Ru3Ga2Al (Cmmm, No. 65), (010) facet, 12.7 Å thick layer by TM => WF 4.72 eV
Ge4SnSiN8 (R3m, No. 160) by r²SCAN+D3(BJ) (remark: doubtful: it includes the strain energy of another functional's geometry) => formation enthalpy -0.18 eV per atom
YPtPdIn (F-43m, No. 216), (110) facet, 9.5 Å thick layer by r²SCAN+SOC => DOS within ~0.2 eV of EF 0.494 states/eV per atom
Ba3Ti2O6 (I4/mmm) by HSEsol => theoretical energy gap 0.00 eV
Pb2SnSeTe2 (P3m1), neutral Te interstitial, 24-atom cell, from the pure elements by rSCAN (remark: doubtful: it includes the strain energy of another functional's geometry) => defect formation enthalpy ΔHf 2.59 eV
Ca6SSe3Te2 (C2/m, No. 12) by HSE06 => theoretical energy gap 2.52 eV
Ca2SnGeSe4 (P2/m, No. 10) by r2SCAN => unit-cell parameter a 7.238 Å, b-axis lattice constant 4.174 Å, c-axis lattice parameter 7.278 Å
Ca4Ag3AuPb8 (I-42m, No. 121) by PET-OMat-S (machine-learned potential) => Voigt–Reuss–Hill shear modulus 12.53 GPa, VRH-averaged elastic modulus E 33.99 GPa, Γ-point frequency of the computational cell's topmost phonon branch 160.9 cm-1, E_mix (ref. CaAgPb2 and CaAuPb2, both P4/nmm) -0.554 meV per atom, VRH Poisson's ratio 0.356, polycrystalline P-wave velocity 2.509 km/s